Simulation summary

| Crystal | Case | Theory | Remark | Bader atomic charge of the Zn atom taking part in the reaction, at the transition state [e] | Bader atomic charge of the O atom taking part in the reaction, at the transition state [e] | Bader atomic charge of the Mo atom taking part in the reaction, at the transition state [e] | Bader atomic charge of the Cl atom taking part in the reaction, at the transition state [e] |
|---|---|---|---|---|---|---|---|
| hydroxylated (0001) face of hexagonal wurtzite ZnO with OH in bridging positions at 5.6 groups per nm² | reaction MoO2Cl2 → MoO2Cl* + Cl* at a full inhibitor layer of (dimethylamino)trimethylsilane (bound by SiMe3(NMe2) + H* → SiC3H9* + C2H7N; 2.8 per nm²), 1.44 nm² supercell | r2SCAN+rVV10 | the polar slab has an unscreened field | 1.30 | -1.18 | 2.56 | -0.66 |